Simulation summary

Q: What does DFT (r2SCAN) give for Si substituting for Cu at the (211) twin boundary in θ-CuAl2 (2.71 solutes per nm² of boundary) (remark: may include another fault beside the boundary)?
A: The shortest Si-Cu contact is 2.33 Å, the shortest Si-Al contact is 2.63 Å, the Bader-analysis charge state of the silicon solute (negative = electrons gained) is -1.53 e and the segregation-induced normal expansion of the grain boundary, relative to the undecorated boundary is 0.01 Å.

Task: estimate the DFT (r2SCAN) result for Si at the Σ11 (113)[1-10] STGB in fcc Cu (dopant on Cu site, 1.18 dopant atoms/nm²).
Answer: shortest Si-Cu contact 2.36 Å, Bader-analysis charge state of the silicon solute (negative = electrons gained) 0.13 e and segregation-induced normal expansion of the grain boundary, relative to the undecorated boundary 0.02 Å